Simulation summary

amorphous Hf₁₉.₇Mg₁₃.₂Al₅.₈O₆₁.₃; r²SCAN with HSE06's shift (remark: a learned potential made the glass); theoretical Tauc gap 5.71 eV; refractive index at 633 nm 1.924
amorphous germanium-tellurium-selenium (23 at.% Ge, 27 at.% Te and 50 at.% Se); r²SCAN with HSE06's shift (remark: a learned potential made the glass); refractive index at 1550 nm 2.928
amorphous Al₂₇.₃Si₁₀.₆O₆₂.₁; r²SCAN (remark: a learned potential made the glass); static dielectric constant 6.94
amorphous Hf₂₀.₈Ta₈Zr₃.₂O₆₈; r²SCAN+rVV10 (remark: a learned potential made the glass); density 8.796 g/cm³; Young's modulus 132 GPa; mean coordination of the cations 6.34; mean bond length 2.082 Å; formation energy -3.53 eV/atom
amorphous Si79Ca21 oxide; r²SCAN+rVV10 (remark: a learned potential made the glass); density 2.431 g/cm³; Young's modulus 64.9 GPa; mean coordination of the cations 4.36; mean bond length 1.828 Å; formation energy -3.05 eV/atom
amorphous IGO (Ga:In = 93:7); r²SCAN+rVV10 (remark: a learned potential made the glass); density 5.415 g/cm³; Young's modulus 122 GPa; mean coordination of the cations 4.72; mean bond length 1.914 Å; formation energy -1.99 eV/atom
amorphous Al₂₂.₈Ba₈.₈Ti₈.₄O₅₉.₉; r²SCAN (remark: a learned potential made the glass); static dielectric constant 12.3
amorphous As₂Se₃; r²SCAN (remark: a learned potential made the glass); static dielectric constant 10.8
amorphous ITO (In:Sn = 50:50); r²SCAN (remark: a learned potential made the glass); static dielectric constant 16.0
amorphous Al₂₆.₃Mg₁₄Si₂.₁O₅₇.₆; r²SCAN with HSE06's shift (remark: a learned potential made the glass); theoretical Tauc gap 5.07 eV; refractive index at 633 nm 1.646
amorphous La59Zr41 oxide; r²SCAN+rVV10 (remark: a learned potential made the glass); density 5.931 g/cm³; Young's modulus 102 GPa; mean coordination of the cations 6.53; mean bond length 2.342 Å; formation energy -3.72 eV/atom
amorphous Si₂₁.₆Ba₁₇.₆O₆₀.₈; r²SCAN (remark: a learned potential made the glass); static dielectric constant 9.51
a-ZrO2-Ta2O5-Y2O3 (molar ratio 67.5:26.5:6); r²SCAN+rVV10 (remark: a learned potential made the glass); density 6.551 g/cm³; Young's modulus 122 GPa; mean coordination of the cations 6.29; mean bond length 2.092 Å; formation energy -3.41 eV/atom
amorphous Sn59Ge30W11 oxide; r²SCAN+rVV10 (remark: a learned potential made the glass); density 5.769 g/cm³; Young's modulus 83.8 GPa; mean coordination of the cations 5.26; mean bond length 1.968 Å; formation energy -1.76 eV/atom
amorphous C43Si38B13O6 at 2.226 g/cm³; r²SCAN with HSE06's shift (remark: a learned potential made the glass; this method failed a lab check: refractive index); refractive index at 633 nm 2.568
amorphous Si₁₄.₅Zr₈.₅Al₆.₄La₆O₆₄.₆; r²SCAN with HSE06's shift (remark: a learned potential made the glass); theoretical Tauc gap 5.70 eV; refractive index at 633 nm 1.780